DFT results

## tetragonal SnIn₂CdAs₄ (I4̄2m)
HSE06 results
energy of formation: -0.3 eV/atom

## SrCd5Se6 (C2/m)
r2SCAN results
energy of formation: -0.9 eV/atom

## monoclinic ZrSrAs₂O₈ (C2/m)
SevenNet-l3i5 (machine-learned potential) results
energy of formation: -2.1 eV/atom

## monoclinic LuHTeSe (Pm)
r2SCAN+D3(BJ) results
energy of formation: -1.1 eV/atom

## trigonal Mo₃SSe₅ (P3m1)
LDA results
energy of formation: -0.5 eV/atom

## trigonal Hg₃Cd₃S₄Se₂ (P3m1)
LDA results
remark: doubtful: it includes the strain energy of another functional's geometry
energy of formation: -0.4 eV/atom

## orthorhombic Hg₂BeO₃ (Imm2)
PBEsol results
energy of formation: -1.0 eV/atom

## KZrF5 (Immm)
r2SCAN results
energy of formation: -3.8 eV/atom